Simulation summary

GaPt2Hg2 (Immm, No. 71) | DFT (r2SCAN) | formation energy per atom: -0.23 eV per atom